[r²SCAN, with a core hole] orthorhombic CoGe2Sm (space group Cmcm, No. 63), element: Co: average Co 2p3/2 binding energy (core-hole method) = 777.80 eV, ΔEB of Co 2p3/2 (max − min over sites) = 0.00 eV
[HSE06+D3] trigonal IPoSb (space group P3m1, No. 156): net spin moment = 0.00 μB/atom
[HSE06] HfOF2 (space group P4/mmm): formation enthalpy = -3.70 eV per atom
[PBEsol] AuCu3-type PrSn3 (remark: 4f levels left out): calculated E_gap = 0.00 eV
[r²SCAN] Y2Ti3MoO12 (space group P21/c): ρ_calc = 4.92 g/cm³, ΔE vs. competing phases = 4 meV atom⁻¹
[HSE06] monoclinic ClH2LaSe2 (space group P2_1/m, No. 11): calculated direct band gap = 3.06 eV
[r²SCAN, of the electrons alone, at long wavelengths] trigonal F9GaSc2 (space group P-3m1, No. 164): index of refraction = 1.450, birefringence = 0.001
[r²SCAN] orthorhombic BiLiMgO4 (space group Imma, No. 74): volume per atom = 12.2 Å³ per atom
[r²SCAN] rhombohedral strontium monouranate: formation enthalpy = -3.45 eV per atom; vs observed: formation enthalpy -3.4368 eV/atom (α, 298.15 K, critically selected value from earlier measurements)
[r²SCAN] trigonal C2ThZn2 (space group P-3m1, No. 164): bulk modulus = 152 GPa
[r²SCAN] K2CdSnS4 (space group Pc): high-frequency dielectric constant ε∞ = 4.20, wavenumber of the lowest optical phonon at the Γ point = 43 cm-1, wavenumber of the highest vibrational mode at the Brillouin zone center with TO–LO splitting = 383 cm-1, mean wavenumber of the polar vibrational modes = 131 cm-1
[r²SCAN] AlHS2 (space group Pmn21): ρ_calc = 2.20 g/cm³